Simulation summary

vdW-DF-cx predicts that orthorhombic B1 N1 (space group Fmm2) (remark: doubtful: it includes the strain energy of another functional's geometry) has an energy relative to the P63/mmc structure of 1.91 meV/atom.
r²SCAN predicts that monoclinic Au1 Sn1 (space group P2_1/m) (remark: doubtful) has an energy relative to the P63/mmc structure of 30.34 meV/atom.